[HSE06 ΔSCF on r2SCAN geometries] wurtzite aluminum nitride (P63mc), magnesium at the aluminum position next to germanium at the aluminum position (Mg_Al–Ge_Al), charge 0, atom: Mg with 4 N at 2.01 to 2.05 Å, part of the defect (remark: such values missed their lab check, which had only other elements; the frozen core may make Mg's shifts 10 to 20% too large): Mg 2p binding energy minus that of magnesium substituting for aluminum in charge state -1 = 0.57 eV
[HSE06 ΔSCF on r2SCAN geometries] α-quartz silica (P3221), sodium interstitial defect next to magnesium at the silicon position (Na_i–Mg_Si), charge -1, atom: Mg with 4 O at 1.84 to 1.94 Å and 1 Na at 2.63 Å, part of the defect (remark: such values missed their lab check, which had only other elements; the frozen core may make Mg's shifts 10 to 20% too large): Mg 2p binding energy minus that of magnesium substituting for silicon in charge state -2 = 1.32 eV